formula  space group  theory  ΔE<sub>f</sub> [eV atom⁻¹]
AuZn<sub>5</sub>Ga<sub>2</sub>  Cm  DFT-r2SCAN  -0.02
VFePt14  P4/mmm  DFT-r2SCAN  -0.23
CrGeIrO<sub>6</sub>  P4<sub>2</sub>nm  r2SCAN+U  -1.68
NpNF  Pmmn  DFT-r2SCAN  -2.78
NaInGe  F-43m  DFT-r2SCAN  -0.21
InSb2S4F  C2/m  r2SCAN+rVV10  -0.79
Li4TbHo3Te8  R-3m  r2SCAN+rVV10  -1.52
Ca6N3IF2  P-3m1  DFT-r2SCAN  -1.94
Al$_{8}$Fe$_{4}$Er  I4/mmm, #139  DFT-r2SCAN  -0.38
PaIO<sub>6</sub>  R-3  DFT-r2SCAN  -1.78
GaTiF<sub>6</sub>  P-1  r2SCAN+U  -3.30
Rb<sub>5</sub>AuSb<sub>2</sub>  R-3m  r2SCAN+rVV10  -0.57
ScNi<sub>4</sub>Zn<sub>2</sub>  I4/mmm  DFT-r2SCAN  -0.26
NiTeSe<sub>2</sub>  R-3m  DFT-r2SCAN  -0.16
YScMg<sub>2</sub>Pd<sub>4</sub>  R-3m  DFT-r2SCAN  -0.81
YCo<sub>4</sub>As<sub>2</sub>  P4<sub>2</sub>/mnm  DFT-r2SCAN  -0.47